Relaxed structures from a DFT study of Sc on Zn's site in MgZn3Se4 (P-43m)

They can include metastable forms and reference structures, such as a clean host or a free molecule. Learned potentials proposed many of the starting structures, and made any amorphous part.

A periodic cell (Mg6ScSe24Zn17, charge -2, net moment 1 μB), relaxed in DD-RSH-CAM:
48
Lattice="-5.7376 -5.7376 5.7376 -5.7376 5.7376 5.7376 -5.7376 0 -11.4751" pbc="T T T"
Zn -7.941 0.563 -9.174
Se -7.347 1.413 -6.935
Zn -8.65 -2.795 -5.801
Mg -5.761 -0.038 -5.71
Zn -8.726 2.952 -5.659
Se -9.792 -4.394 -4.334
Se -10.049 1.424 -4.261
Se -7.199 -1.494 -4.249
Sc -11.681 -3.053 -3.094
Zn -8.625 -0.025 -2.87
Zn -2.899 -0.041 -2.941
Zn -11.494 2.798 -2.855
Se -10.037 -1.512 -1.498
Se -4.289 -1.476 -1.474
Se -7.206 1.448 -1.507
Se -10.033 4.27 -1.472
Se -12.941 1.462 -1.406
Zn -8.612 -2.873 -0.008
Mg -11.478 -0.051 -0.021
Mg -5.75 0.011 -0.014
Zn -8.614 2.833 -0.034
Mg -0.17 0.149 0.145
Se -10.033 -4.295 1.429
Se -7.229 -1.441 1.418
Se -10.037 1.44 1.427
Se -4.418 1.49 1.445
Se -7.221 4.259 1.4
Se -12.89 -1.499 1.486
Zn -11.391 -2.843 2.916
Zn -5.724 -2.766 2.889
Zn -8.684 -0.064 2.876
Zn -14.24 -0.046 2.914
Zn -11.481 2.831 2.871
Zn -5.748 2.905 2.878
Se -7.185 -4.32 4.08
Se -4.228 -1.399 4.209
Se -7.235 1.452 4.203
Se -9.912 -1.56 4.325
Se -12.889 1.433 4.33
Se -4.391 4.358 4.359
Mg -5.719 0.004 5.633
Mg -11.394 -0.103 5.693
Zn -8.644 2.771 5.708
Zn -7.902 -3.401 6.26
Se -7.332 -1.154 7.155
Se -10.116 1.484 7.184
Se -7.207 4.096 7.167
Zn -8.738 0.104 8.687

A periodic cell (Mg6ScSe24Zn17, net moment 1 μB), relaxed in DD-RSH-CAM:
48
Lattice="-5.7376 -5.7376 5.7376 -5.7376 5.7376 5.7376 -5.7376 0 -11.4751" pbc="T T T"
Se -7.315 1.361 -7.116
Zn -8.562 -2.875 -5.765
Mg -5.737 -0.02 -5.719
Zn -8.658 2.862 -5.707
Se -9.905 -4.369 -4.35
Se -7.192 -1.469 -4.264
Se -10.04 1.449 -4.253
Sc -11.482 -2.858 -2.861
Zn -5.736 -2.87 -2.852
Zn -8.556 0.043 -2.867
Zn -2.87 -0.017 -2.87
Zn -11.478 2.878 -2.867
Se -7.19 -4.288 -1.453
Se -4.282 -1.457 -1.453
Se -12.917 1.45 -1.48
Se -7.165 1.495 -1.461
Se -10.012 4.281 -1.462
Se -9.895 -1.373 -1.372
Zn -8.557 -2.873 0.04
Mg -11.463 0.025 0.019
Mg -5.746 0 -0.003
Zn -8.605 2.873 -0.004
Se -12.912 -1.489 1.431
Se -9.999 -4.289 1.451
Se -1.466 -1.456 1.464
Se -7.181 -1.447 1.489
Se -4.286 1.449 1.454
Se -10.011 1.482 1.47
Se -7.194 4.279 1.454
Zn -11.455 -2.872 2.843
Zn -5.762 -2.874 2.892
Zn -14.291 -0.051 2.868
Zn -2.927 -0.053 2.871
Zn -8.607 0.011 2.868
Zn -5.738 2.867 2.853
Se -10.035 -1.446 4.247
Se -7.216 -4.291 4.285
Se -4.308 -1.492 4.306
Se -7.202 1.481 4.266
Se -4.287 4.271 4.268
Zn -8.66 -2.875 5.693
Mg -11.47 -0.001 5.741
Mg -5.752 0.023 5.721
Zn -8.607 2.874 5.739
Mg -5.74 5.722 5.725
Se -7.324 -1.374 7.109
Se -10.048 1.495 7.196
Zn -8.661 0.043 8.605

A periodic cell (Mg6ScSe24Zn17, charge -3), relaxed in DD-RSH-CAM:
48
Lattice="-5.7376 -5.7376 5.7376 -5.7376 5.7376 5.7376 -5.7376 0 -11.4751" pbc="T T T"
Zn -7.738 0.437 -9.108
Se -7.433 1.624 -6.83
Zn -8.657 -2.745 -5.771
Mg -5.83 0.042 -5.818
Mg -11.671 -5.513 -5.516
Zn -8.795 3.093 -5.536
Se -4.307 1.422 -4.351
Se -9.774 -4.324 -4.302
Se -7.176 -1.433 -4.263
Se -10.067 1.423 -4.237
Sc -11.793 -3.162 -3.105
Zn -2.897 -0.105 -3.034
Zn -8.646 -0.038 -2.867
Zn -11.537 2.82 -2.882
Zn -14.498 0.165 -2.704
Se -10.086 -1.549 -1.529
Se -4.289 -1.499 -1.511
Se -7.185 1.406 -1.509
Se -10.062 4.289 -1.488
Se -7.127 -4.273 -1.376
Se -12.934 1.521 -1.356
Zn -8.627 2.821 -0.092
Zn -8.629 -2.857 -0.017
Mg -11.501 -0.066 -0.036
Mg -5.673 0.029 0.008
Se -7.207 -1.441 1.386
Se -10.043 1.431 1.399
Se -7.192 4.177 1.359
Se -4.285 1.464 1.464
Se -12.877 -1.434 1.576
Zn -8.678 -0.083 2.835
Zn -11.493 2.836 2.838
Zn -11.373 -2.868 2.912
Zn -5.745 -2.791 2.91
Zn -5.664 2.867 2.87
Zn -14.257 0.022 2.956
Se -7.213 -4.407 3.998
Se -4.24 -1.384 4.206
Se -7.196 1.382 4.151
Se -9.885 -1.573 4.317
Se -4.453 4.421 4.404
Zn -8.668 2.665 5.62
Mg -11.387 -0.128 5.691
Mg -5.752 -0.05 5.692
Zn -7.765 -3.403 6.217
Se -7.231 3.982 7.028
Se -10.134 1.469 7.179
Se -7.348 -1.111 7.302
